First-principles data

When the fcc Cu(111) / 7 atomic planes of Ta-terminated rock-salt TaN(111) / 4 atomic planes of hcp Ru(0001) / fcc Cu(111) junction (listed from the bottom up, matched at 13:9:12:13 surface cells, strained by up to 1.6%, each crystal's close-packed rows turned from the last one's by 14° then 30° then 16°, the two leads aligned) is calculated with r²SCAN (remark: an idealized interface; a lower structure may exist), the interlayer separation, lower copper to TaN is 2.20 Å, the shortest Cu–N interatomic distance at the lower Cu/TaN interface is 3.46 Å and the shortest Cu–Ta interatomic distance at the lower Cu/TaN interface is 2.47 Å.
We ran r²SCAN on the CsCl-type RuAl(110)–rock-salt TaN(111)–CsCl-type RuAl(110) trilayer with 3 atomic planes of Ta-terminated TaN (listed from the bottom up, matched at 8:12:8 surface cells, strained by up to 3%, each crystal's close-packed rows turned from the last one's by 7° then 7°) (remark: an idealized interface) and found that its out-of-plane separation Δz between the adjoining surfaces of TaN and the lower RuAl is 2.27 Å, its minimum Al–N separation across the lower RuAl/TaN interface is 3.70 Å, its minimum Al–Ta separation across the lower RuAl/TaN interface is 2.76 Å, its minimum Ru–N separation across the lower RuAl/TaN interface is 3.54 Å and its minimum Ru–Ta separation across the lower RuAl/TaN interface is 2.48 Å.